DFT results

Compound; Space group; Case; Theory; Remark; Result
monoclinic HfO₂; -; V_O–La_Hf, oxygen site having 3 hafnium neighbours, mean distance 2.08 Å, excess of spin-up over spin-down worth 0 μB at charge -1 and 1 μB at charge -2; HSE06 hybrid DFT; "the host also self-traps holes; such energies were too low in their lab check"; vertical emission energy for recombination of a valence band hole with the defect in charge state -2 4.70 eV
α-quartz SiO₂; P3₂21, trigonal; V_O–As_Si, total magnetic moment 1 μB for q = +2 and 0 μB for q = +1, metastable configuration at q = +1; DD-r2SCAN; "it has rearranged away from the named sites; an unsure charge correction; such values missed their lab check"; "vertical transition energy for radiative electron capture, initial charge state +2 6.35 eV; vertical photoionization energy for electron emission from charge state +1 9.19 eV; vertical emission energy for recombination of a valence band hole with the defect in charge state +1 1.39 eV; vertical photoionisation energy for hole release from charge state +2 4.23 eV"